With r²SCAN with spin–orbit coupling, we obtain for conduction electrons in Cd2 Ge1 P4 Si1 [I-4, #82] a Seebeck coefficient at 900 K (doping 1e+18 per cm³) of -672 μV/K, a Seebeck coefficient at 900 K (doping 1e+19 per cm³) of -474 μV/K, a Seebeck coefficient at 900 K (doping 1e+20 per cm³) of -283 μV/K and a Seebeck coefficient at 900 K (doping 1e+21 per cm³) of -118 μV/K.